First-principles data

a Si vacancy near the interface of SiO2 on Si0.75Ge0.25(001) strained to Si, 3.3 Å into the Si0.75Ge0.25 from interface 2, at a site bonded to 1 Ge + 3 Si | HISS (remark: one site in one model; the defect moves or rebonds away from this site; a nearby site is lower; a lower state of another sort isn't counted; not converged with the cell's size; the same calculation in HSE06 missed its lab check) | ε(+2/0) − E_VBM, Si0.75Ge0.25: 0.00 eV
P on Si's site with added H near the interface of HfO2/SiO2 on Si0.75Ge0.25(001) strained to Si, 3.1 Å into the Si0.75Ge0.25 from interface 1, the upper (001) face of Si0.75Ge0.25 against SiO2 | HSE06 hybrid DFT (remark: one site in one model; one charge is only metastable; the passivant doesn't stay bonded at the defect; this method missed its lab check) | ε(+2/0) − E_VBM, Si0.75Ge0.25: -0.15 eV
Ge vacancy near the interface of pseudomorphic Si0.75Ge0.25 on Si(001), 3.4 Å into the Si0.75Ge0.25 from interface 1, at a site bonded to 2 Ge + 2 Si | HSE06 hybrid DFT (remark: one site in one model; one charge is only metastable; includes a wider rearrangement of the stack; this method missed its lab check) | ε(+2/0) − E_VBM, Si0.75Ge0.25: -0.21 eV | (+2/0) charge transition level below the CBM of Si0.75Ge0.25: 1.13 eV | +2/0 CTL with respect to the VBM of Si: 0.05 eV | E_CBM(Si) − ε(+2/0): 1.08 eV | ε(+1/0) − E_VBM, Si0.75Ge0.25: -0.29 eV | (+1/0) charge transition level below the CBM of Si0.75Ge0.25: 1.20 eV